1. V₃Cr₄ (#160), Ti at the vanadium position (site 1 of 3), 1 in 12: PBEsol DOS near EF (about ±0.4 eV) 0.893 states/eV per atom